DFT results

[DFT-r2SCAN] Ta2NbWRu2 in Cmmm: maximum first-shell Ta–neighbour separation r_max = 2.746 Å